DFT results

crystal  space group  system  method  remark  result
HfZr$_2$TiO$_8$  I$\bar{4}$  -  GLLB-SC  doubtful  harmonic average of the effective mass of holes over crystal directions 2.166 m_e
spherocobaltite (CoCO$_3$)  -  Co-site Cu (Cu$_{\mathrm{Co}}$), sublattice concentration 1/8  DFT-PBE  -  substitutional energy 0.55 eV